{"formula": "BLi8Sn", "sg": "R-3m", "xc": "DFT (PBE)", "magnetic moment [μB per atom]": 0.00}
{"formula": "ordered K0.5Na0.5Br", "sg": "R-3m", "xc": "DFT (PBE)", "bulk modulus B [GPa]": 16}
{"formula": "Gd3O8Rb3Sr2", "sg": "R-3m", "xc": "DFT (PBE)", "ΔHf [eV per atom]": -2.62}
{"formula": "AlIrMg2Pt2", "sg": "P4mm", "xc": "r2SCAN meta-GGA", "ΔHf [eV per atom]": -0.93}